Simulation summary

HSE06+D3 predicts that hcp Ar [P63/mmc] (at 2 GPa) has a lattice parameter along the a axis of 3.521 Å, a length of lattice vector c of 5.752 Å, a mass density of 2.148 g/cm³, a mean nearest-neighbour (NN) spacing of 3.521 Å, a minimum distance from Ar to its nearest neighbors of 3.521 Å and a longest Ar bond length in the first coordination shell of 3.522 Å. When Ar (solid, Fm-3m) at ambient pressure is measured, the density is 1.636 g/cm³ (solid near melting point). When Ar (β, hP2, P63/mmc) at ambient pressure is measured, a = 3.76, c = 6.141 Å (below 83.8 K).

HSE predicts that ordered Cd0.5Zn0.5In2O4 [R3m, no. 160] (+1.6% biaxial strain in the (0001) plane) has a lattice parameter along the a axis of 6.551 Å, a length of lattice vector c of 15.22 Å, a mass density of 6.740 g/cm³, a mean nearest-neighbour (NN) spacing of 2.124 Å, a minimum distance from In to its nearest neighbors of 2.096 Å and a longest In bond length in the first coordination shell of 2.235 Å.

r²SCAN gives ordered PbS0.25Se0.25Te0.5 [R3m, no. 160] a lattice parameter along the a axis of 4.458 Å, a length of lattice vector c of 43.61 Å, a mass density of 7.929 g/cm³ and a mean nearest-neighbour (NN) spacing of 3.124 Å.

r²SCAN gives S4 Sc3 [I4/mmm, no. 139] a lattice parameter along the a axis of 5.184 Å, a length of lattice vector c of 10.26 Å, a mass density of 3.168 g/cm³, a mean nearest-neighbour (NN) spacing of 2.563 Å, a minimum distance from S to its nearest neighbors of 2.559 Å and a longest S bond length in the first coordination shell of 2.592 Å.

r²SCAN predicts that Zn4S2SeTe [Pm] (+0.8% uniaxial strain along [100]) has a lattice parameter along the a axis of 6.590 Å, a unit cell dimension b of 3.981 Å, a length of lattice vector c of 6.879 Å, a mass density of 4.898 g/cm³, a mean nearest-neighbour (NN) spacing of 2.395 Å and a minimum distance from Te to its nearest neighbors of 2.579 Å.

r²SCAN gives BaPtBiO6 [P312] a lattice parameter along the a axis of 5.445 Å, a length of lattice vector c of 5.763 Å, a mass density of 7.152 g/cm³, a mean nearest-neighbour (NN) spacing of 2.069 Å, a minimum distance from Ba to its nearest neighbors of 2.686 Å and a longest Ba bond length in the first coordination shell of 2.686 Å.

r²SCAN predicts that Ga7 N3 Sb4 [R3, no. 146] has a lattice parameter along the a axis of 10.04 Å, a length of lattice vector c of 9.410 Å, a mass density of 6.166 g/cm³ and a mean nearest-neighbour (NN) spacing of 2.220 Å.

r²SCAN gives zinc-blende GaSb [F-43m] (at 3 GPa) a lattice parameter along the a axis of 6.032 Å, a mass density of 5.794 g/cm³, a mean nearest-neighbour (NN) spacing of 2.612 Å, a minimum distance from Ga to its nearest neighbors of 2.612 Å, a longest Ga bond length in the first coordination shell of 2.612 Å and a (V − V0)/V0 of -4.849 %. Experimentally, GaSb (F-43m) at ambient pressure has a = 6.1 Å (300 K). Experimentally, GaSb (zincblende, F-43m) at ambient pressure has a density of 5.614 g/cm³.